Simulation summary

crystal  space group  case  method  atomic volume [Å³/atom]
orthorhombic BaSr2Ni  Cmcm, orthorhombic  -  r2SCAN+rVV10  40
ZrSe1.5S1.5  P21/m  random alloy  r2SCAN+rVV10  23
orthorhombic SrY2S4  Pnma, orthorhombic  -  r²SCAN  25
LaTiCrAl20  Fd-3m, cubic  random-alloy phase  r²SCAN  17
Cd3ZnTe4  I-42m  -  r2SCAN+rVV10  33
monoclinic Ca2Ti3O8  C2/m, monoclinic  -  r²SCAN  12
tetragonal Ti2VO6  P42/mnm, tetragonal  -  r2SCAN+U  10
Cu2Cd0.75Zn0.25GeS4  Pmn21  random alloy  r²SCAN  19
monoclinic PbGa2ZrCl8  P2/m, monoclinic  -  r2SCAN+rVV10  30
rhombohedral Bi3P  R3m, rhombohedral  -  r2SCAN+rVV10  30
CaNiCoGe2  I4/mmm, tetragonal  random-alloy phase  r²SCAN  16
FexAl1−xPt3 (x = 0.5)  Pm-3m, cubic  random-alloy phase  r²SCAN  15